Calculated properties

Al2CaSe4 in Cccm, No. 66 (300 K) was studied in r2SCAN+rVV10, where its median speed of heat-carrying phonons along the lowest-κ direction equals 1.6 km s⁻¹ and its κ-weighted median phonon lifetime for transport along the least conductive direction equals 6.0 ps. Within r2SCAN meta-GGA, MgO in Ibam, No. 72 (600 K) is found to have a median vg (heat carriers, highest-κ direction) of 4.8 km s⁻¹ and a median lifetime of phonons carrying heat along the best-conducting direction of 4.4 ps. La3ONSe2 in C2/m, No. 12 (600 K) was studied in r2SCAN meta-GGA, where its median speed of heat-carrying phonons along the lowest-κ direction equals 1.4 km s⁻¹ and its κ-weighted median phonon lifetime for transport along the least conductive direction equals 5.5 ps. Within r2SCAN meta-GGA, Ta7YO19 in P-6c2, No. 188 (300 K) is found to have a median vg (heat carriers, highest-κ direction) of 2.9 km s⁻¹ and a median lifetime of phonons carrying heat along the best-conducting direction of 40 ps. Within r2SCAN meta-GGA, K2Sn2Si2O7 in P-3m1 (at 600 K) is found to have a median vg (heat carriers, highest-κ direction) of 2.3 km s⁻¹ and a median lifetime of phonons carrying heat along the best-conducting direction of 3.3 ps. GaSr2SbSe5 in Cmc2_1, No. 36 (300 K) was studied in r2SCAN+rVV10, where its median vg (heat carriers, highest-κ direction) equals 1.4 km s⁻¹ and its median lifetime of phonons carrying heat along the best-conducting direction equals 5.0 ps. alpha-quartz GeO2 (300 K) was studied in r2SCAN meta-GGA, where its median vg (heat carriers, highest-κ direction) equals 2.3 km s⁻¹ and its median lifetime of phonons carrying heat along the best-conducting direction equals 12 ps. AgTiTeO6 in C2/c (at 300 K) was studied in r2SCAN meta-GGA, where its median speed of heat-carrying phonons along the lowest-κ direction equals 1.4 km s⁻¹ and its κ-weighted median phonon lifetime for transport along the least conductive direction equals 16 ps.